Ti2Pt2GaSb (I-42d) by DFT-r2SCAN (remark: doubtful) => mean electron mass 0.65 electron masses
PtTiNb₂S₈ (P3m1, no. 156) by r²SCAN+D3(BJ) => volume 19.3 Å³ per atom